## LaPdTl (P-62m)
r²SCAN results
density ρ: 10.12 g/cm3
energy relative to competing phases: -33 meV/atom
atomization energy per atom: 4.12 eV atom⁻¹
total DOS at the Fermi energy: 0.71 per eV per atom

## NbP2 (#12)
r²SCAN results
density ρ: 5.33 g/cm3
energy relative to competing phases: -26 meV/atom
atomization energy per atom: 5.17 eV atom⁻¹
total DOS at the Fermi energy: 0.04 per eV per atom
expt.: density = 5.392 g/cm³ (X-ray)

## NdMg5Ni(130) slab (#63)
the study of adsorption in HSE06 (starting from r2SCAN's structures) results
ΔE_ads(OH) at the HSE06 level: -1.82 eV
ΔE_Cl* (HSE06): -2.30 eV
HSE06 adsorption energy difference E_ads(Cl) − E_ads(OH): -0.476 eV

## Ba4PtTi3O12 (R-3m)
PBEsol results
shear modulus μ: 57 GPa
Young's modulus E: 150 GPa

## Zn2GeO4 (#148)
HSE06, of the electrons alone, at long wavelengths results
optical birefringence: 0.032
refr. index: 1.745
expt.: refractive index = 1.769 (hexagonal, at 589 nm, in the basal plane)

## MgCd4O5 (#82)
r²SCAN results
shear modulus μ: 21 GPa
Young's modulus E: 60 GPa

## W2MoMn3B4(011) slab (#38)
r²SCAN results
surface energy σ: 2.9 J/m^2

## TaW2B4 (#71)
PBEsol results
density ρ: 14.44 g/cm3
energy relative to competing phases: 14 meV/atom
total DOS at the Fermi energy: 0.31 per eV per atom